DFT results

## Ga<sub>2</sub>O<sub>3</sub> with an amorphous structure, O atom (bonded to 3 Ga; 3.44 Å from the defect) at an O vacancy (charge +2; the missing O was bonded to 3 Ga; nearest metals Ga at 1.6 Å, Ga at 2.5 Å, Ga at 2.7 Å, Ga at 3.2 Å and Ga at 3.3 Å)
r2SCAN meta-GGA results
remark: not checked against measurements; a learned potential made the glass; without the cell's charged background, about 0.2 eV higher per unit of positive charge; with the core hole its sign may differ
O 1s BE shift (initial state only) vs. mean O BE of the defect-free film: 0.58 eV
initial-state O 1s core-level binding energy shift relative to the same atom in the defect-free structure: 0.20 eV

## amorphous oxide of Ga and Zn in the atomic ratio 2:1, O atom (bonded to 1 Ga and 2 Zn; to 1 Ga and 3 Zn without the defect; 2.80 Å from the defect) at an O vacancy holding one H (charge -1; as H on metal; the missing O was bonded to 2 Ga and 1 Zn; nearest metals Zn at 1.8 Å, Ga at 1.8 Å, Ga at 2.4 Å, Ga at 3.0 Å and Ga at 3.2 Å)
r2SCAN meta-GGA results
remark: not checked against measurements; a learned potential made the glass; it may ionize in a larger cell; metals trap two of the electrons; without the cell's charged background, about 0.2 eV higher per unit of positive charge; with the core hole its sign may differ
O 1s BE shift (initial state only) vs. mean O BE of the defect-free film: -0.29 eV
initial-state O 1s core-level binding energy shift relative to the same atom in the defect-free structure: -0.17 eV

## a-InGaZnO (In:Ga:Zn = 2:3:1), O atom (bonded to 1 In and 2 Ga; 3.77 Å from the defect) at interstitial H (charge -1; as a hydroxyl; nearest metals Zn at 2.4 Å, Ga at 2.6 Å, In at 2.7 Å, In at 2.8 Å and Ga at 3.0 Å)
r2SCAN meta-GGA results
remark: not checked against measurements; a learned potential made the glass; it may ionize in a larger cell; metals trap two of the electrons, and in HSE06 such forms are almost never as stable as charge +1; without the cell's charged background, about 0.2 eV higher per unit of positive charge; with the core hole its sign may differ
O 1s BE shift (initial state only) vs. mean O BE of the defect-free film: -0.43 eV
initial-state O 1s core-level binding energy shift relative to the same atom in the defect-free structure: 0.15 eV

## amorphous oxide of Ga and Zn in the atomic ratio 1:1, O atom (bonded to 2 Ga and 1 Zn; 3.21 Å from the defect) at an O vacancy with one H 2.5 Å away (charge -1; as H on metal; the missing O was bonded to 1 Ga and 2 Zn; the metals nearest to the vacant site are Ga at 1.6 Å, Zn at 1.7 Å, Zn at 2.2 Å, Ga at 2.9 Å and Ga at 3.3 Å)
r2SCAN meta-GGA results
remark: not checked against measurements; a learned potential made the glass; metals trap two of the electrons; without the cell's charged background, about 0.2 eV higher per unit of positive charge; with the core hole its sign may differ
O 1s BE shift (initial state only) vs. mean O BE of the defect-free film: 0.12 eV
initial-state O 1s core-level binding energy shift relative to the same atom in the defect-free structure: -0.02 eV

## a-InGaZnO (In:Ga:Zn = 3:2:1), O atom (bonded to 4 In; 2.63 Å from the defect) at an O vacancy (charge 0; the missing O was bonded to 4 In; nearest metals In at 1.7 Å, In at 2.1 Å, In at 2.1 Å, In at 2.3 Å and Ga at 3.3 Å)
r2SCAN meta-GGA results
remark: not checked against measurements; a learned potential made the glass; with the core hole its sign may differ
O 1s BE shift (initial state only) vs. mean O BE of the defect-free film: 0.02 eV
initial-state O 1s core-level binding energy shift relative to the same atom in the defect-free structure: 0.45 eV

## amorphous oxide of Ga and Zn in the atomic ratio 1:2, O atom (bonded to 1 Ga and 3 Zn; 3.47 Å from the defect) at an O vacancy holding two H (charge +2; as one H on metal and a hydroxyl; the missing O was bonded to 2 Ga and 1 Zn; nearest metals Ga at 1.9 Å, Ga at 1.9 Å, Ga at 2.9 Å, Zn at 3.0 Å and Zn at 3.3 Å)
r2SCAN meta-GGA results
remark: not checked against measurements; a learned potential made the glass; without the cell's charged background, about 0.2 eV higher per unit of positive charge; with the core hole its sign may differ
O 1s BE shift (initial state only) vs. mean O BE of the defect-free film: 0.40 eV
initial-state O 1s core-level binding energy shift relative to the same atom in the defect-free structure: 0.11 eV

## amorphous oxide of In and Ga in the atomic ratio 3:1, O atom (bonded to 4 In; 2.76 Å from the defect) (the lower in shift of 2 such) at an O vacancy holding one H (charge +1; as H on metal; the missing O was bonded to 4 In; nearest metals In at 2.0 Å, In at 2.2 Å, In at 2.4 Å, In at 2.6 Å and In at 3.3 Å)
r2SCAN meta-GGA results
remark: not checked against measurements; a learned potential made the glass; without the cell's charged background, about 0.2 eV higher per unit of positive charge; with the core hole its sign may differ
O 1s BE shift (initial state only) vs. mean O BE of the defect-free film: -0.27 eV
initial-state O 1s core-level binding energy shift relative to the same atom in the defect-free structure: 0.03 eV

## a-InGaZnO (In:Ga:Zn = 1:2:1), O atom (bonded to 2 Ga and 1 Zn; 3.97 Å from the defect) at an O vacancy holding one H (charge +1; as H on metal; the missing O was bonded to 2 Ga and 1 Zn; nearest metals Ga at 1.7 Å, Zn at 2.2 Å, Ga at 2.9 Å, Ga at 3.0 Å and Zn at 3.3 Å)
r2SCAN meta-GGA results
remark: not checked against measurements; a learned potential made the glass; includes a lasting rearrangement of the glass; without the cell's charged background, about 0.2 eV higher per unit of positive charge; with the core hole its sign may differ
O 1s BE shift (initial state only) vs. mean O BE of the defect-free film: -0.28 eV
initial-state O 1s core-level binding energy shift relative to the same atom in the defect-free structure: 0.34 eV

## amorphous oxide of Ga and Zn in the atomic ratio 1:5, O atom (bonded to 4 Zn; 3.12 Å from the defect) at an O vacancy holding one H (charge +1; as H on metal; the missing O was bonded to 5 Zn; nearest metals Zn at 1.9 Å, Zn at 2.3 Å, Zn at 2.3 Å, Zn at 2.4 Å and Zn at 2.7 Å)
r2SCAN meta-GGA results
remark: not checked against measurements; a learned potential made the glass; without the cell's charged background, about 0.2 eV higher per unit of positive charge; with the core hole its sign may differ
O 1s BE shift (initial state only) vs. mean O BE of the defect-free film: -0.18 eV
initial-state O 1s core-level binding energy shift relative to the same atom in the defect-free structure: -0.15 eV

## amorphous oxide of In and Ga in the atomic ratio 1:2, O atom (bonded to 1 In and 2 Ga; 2.81 Å from the defect) at an O vacancy holding one H (charge -1; as H on metal; the missing O was bonded to 3 Ga; nearest metals Ga at 2.0 Å, Ga at 2.0 Å, Ga at 2.6 Å, In at 3.2 Å and Ga at 3.3 Å)
r2SCAN meta-GGA results
remark: not checked against measurements; a learned potential made the glass; metals trap two of the electrons, and in HSE06 such forms are almost never as stable as charge +1; without the cell's charged background, about 0.2 eV higher per unit of positive charge; with the core hole its sign may differ
O 1s BE shift (initial state only) vs. mean O BE of the defect-free film: -0.25 eV
initial-state O 1s core-level binding energy shift relative to the same atom in the defect-free structure: -0.30 eV

## amorphous oxide of In and Ga in the atomic ratio 1:5, O atom (bonded to 1 In and 2 Ga; 3.09 Å from the defect) at an O vacancy holding two H (charge 0; as two H on metals; the missing O was bonded to 3 Ga; nearest metals Ga at 1.9 Å, Ga at 1.9 Å, Ga at 2.1 Å, Ga at 3.1 Å and Ga at 3.6 Å)
r2SCAN meta-GGA results
remark: not checked against measurements; a learned potential made the glass; with the core hole its sign may differ
O 1s BE shift (initial state only) vs. mean O BE of the defect-free film: -0.37 eV
initial-state O 1s core-level binding energy shift relative to the same atom in the defect-free structure: 0.06 eV

## amorphous oxide of In and Zn in the atomic ratio 2:1, O atom (of a hydroxyl; neighbours Zn at 1.96 Å (which has 4 O), In at 2.30 Å (6 O), In at 2.30 Å (5 O); H at 0.975 Å; 0.98 Å from the defect) at interstitial H (charge +1; as a hydroxyl; nearest metals In at 2.6 Å, Zn at 2.6 Å, In at 2.7 Å, In at 2.7 Å and In at 3.0 Å)
r2SCAN meta-GGA results
remark: not checked against measurements; a learned potential made the glass; includes a lasting rearrangement of the glass; without the cell's charged background, about 0.2 eV higher per unit of positive charge; with the core hole its sign may differ
O 1s BE shift (initial state only) vs. mean O BE of the defect-free film: 1.12 eV
initial-state O 1s core-level binding energy shift relative to the same atom in the defect-free structure: 0.93 eV